DFT results

Q: What does r²SCAN+rVV10 with HSE06 band edges give for I41/a SrWO4(112) on P-1 HfZrO4(001) [baddeleyite (001)]?
A: The hole barrier from SrWO4 into HfZrO4 is -0.37 eV and the electron barrier from HfZrO4 into SrWO4 is 0.21 eV.

Q: What does r²SCAN+rVV10 with HSE06 band edges give for the rock-salt NdN(100)/orthorhombic AlGaN2(010) [wurtzite (10-10)] heterojunction (remark: 4f levels left out)?
A: The hole barrier from NdN into AlGaN2 is 1.40 eV and the electron barrier from AlGaN2 into NdN is -2.49 eV.